DFT results

At the r²SCAN level, MoO3 (molybdenum trioxide) (Pna21) (absolute temperature 600 K) shows a median free path (heat carriers) of 2.1 nm, a median speed (heat carriers) of 2.9 km/s and a median lifetime (heat carriers) of 0.71 ps. At the r²SCAN level, Zn2GeF8 (C2/m) shows a rms displacement at 298 K (Zn, a) of 0.086 Å, a rms displacement at 298 K (Zn, b) of 0.091 Å, a rms displacement at 298 K (Zn, c) of 0.108 Å, a rms displacement at 298 K (Ge, a) of 0.079 Å, a rms displacement at 298 K (Ge, b) of 0.073 Å and a rms displacement at 298 K (Ge, c) of 0.089 Å. According to r2SCAN+U and HSE06, Ho2NiB4O10 (P21/c) has a highest polar longitudinal frequency of 1327 cm-1. According to r2SCAN + SOC, p-type transport in cotunnite hafnium oxide has a Seebeck coefficient at 900 K (doping 1e+18 per cm³) of 831 μV/K, a Seebeck coefficient at 900 K (doping 1e+19 per cm³) of 633 μV/K, a Seebeck coefficient at 900 K (doping 1e+20 per cm³) of 435 μV/K and a Seebeck coefficient at 900 K (doping 1e+21 per cm³) of 244 μV/K. According to r2SCAN+rVV10, Sr3Ga2As4 (C2/c) (absolute temperature 300 K) has a median free path (heat carriers) of 32 nm, a median speed (heat carriers) of 2.3 km/s and a median lifetime (heat carriers) of 12 ps. According to r2SCAN and PBEsol+U, Ag4MnSb2S6 (P21/c) has a strongest infrared line of 173 cm-1, a strongest infrared line's intensity of 528 km/mol, a total infrared intensity of 3849 km/mol and a highest polar longitudinal frequency of 340 cm-1. At the r²SCAN level, CsPt(SO4)2 (P-1) shows a highest phonon frequency of 1323 cm-1 and a highest longitudinal phonon frequency at gamma of 1323 cm-1. At the HSE06 + SOC level, AgInSeS (Cc) shows a undoped carriers of each sign (900 K) of 1.4e+16 per cm³.